First-principles data

## W$_4$C$_3$ [No. 166], neutral $\mathrm{W_{i}}$ center, 28-atom simulation cell, C-rich chemical potentials
HSE06 results
remark: doubtful: it includes the strain energy of another functional's geometry
formation enthalpy: 10.2 eV

## InAl$_6$P$_4$As$_3$ [No. 160], neutral $\mathrm{As_{Al}}$ center (site 3 of 6), 42 atoms per supercell, pure elements as reference
r2SCAN results
formation enthalpy: 2.9 eV

## Ge$_7$Si$_4$C [No. 8], neutral $\mathrm{Si_{Ge}}$ center (site 5 of 7), 36 atoms per supercell, pure elements as reference
PBEsol results
formation enthalpy: -0.1 eV

## Ti$_5$Ge$_2$Sb [No. 140], neutral $\mathrm{Sb_{Ge}}$ center, 32 atoms per supercell, pure elements as reference
PBEsol results
formation enthalpy: 0.7 eV

## Rb2Cd2SSe2 [C2/m], neutral Cd vacancy, 28-atom cell, from the pure elements
r2SCAN+rVV10 results
remark: doubtful: it includes the strain energy of another functional's geometry
formation enthalpy: 3.6 eV

## CaGeN [P4/nmm], neutral Ge vacancy, 24-atom cell, from the pure elements
TPSS results
remark: doubtful: it includes the strain energy of another functional's geometry
formation enthalpy: 1.9 eV

## Ti$_6$VSb$_2$ [No. 189], neutral $\mathrm{Va_{Sb}}$ center, 27 atoms per supercell, pure elements as reference
SevenNet-0 (machine-learned potential) results
formation enthalpy: 3.1 eV

## BaMg$_2$Bi$_2$ [No. 139], neutral $\mathrm{v_{Ba}}$ center, 45 atoms per supercell, pure elements as reference
PBEsol+D3(BJ) results
remark: doubtful: it includes the strain energy of another functional's geometry
formation enthalpy: 3.8 eV

## Ga$_3$PAsSb [No. 115], neutral $\mathrm{P_{i}}$ center, 24 atoms per supercell, pure elements as reference
PET-OMAD-S (machine-learned potential) results
formation enthalpy: 2.0 eV

## Mo$_3$SnS$_5$Se$_3$ [No. 156], neutral $\mathrm{Se_{Mo}}$ center (next to 6 S), 36 atoms per supercell, pure elements as reference
LDA results
remark: doubtful: it includes the strain energy of another functional's geometry
formation enthalpy: 4.7 eV

## Sr$_5$InGa$_5$ [No. 187], neutral $\mathrm{v_{Sr}}$ center (14-fold site), 33 atoms per supercell, pure elements as reference
r2SCAN results
remark: doubtful: it includes the strain energy of another functional's geometry
formation enthalpy: 1.1 eV

## ordered Hf$_{0.5}$Zr$_{1.5}$N [No. 164], neutral $\mathrm{v_{N}}$ center (next to 2 Hf and 4 Zr), 36 atoms per supercell, pure elements as reference
PBEsol results
formation enthalpy: 4.0 eV

## Sc$_6$PtTe$_2$ [No. 157], neutral $\mathrm{v_{Te}}$ center, 27 atoms per supercell, pure elements as reference
PBEsol results
formation enthalpy: 4.2 eV

## La$_7$Ir$_3$ [No. 186], neutral $\mathrm{Ir_{La}}$ center (site 3 of 3), 40-atom simulation cell, La-rich chemical potentials
r2SCAN results
formation enthalpy: 2.9 eV

## ScRhGa$_5$ [No. 123], neutral $\mathrm{v_{Rh}}$ center, 28 atoms per supercell, pure elements as reference
r2SCAN results
formation enthalpy: 2.4 eV

## NiB [C2/c], neutral H interstitial, 32-atom cell, B-rich
PBEsol results
formation enthalpy: 1.1 eV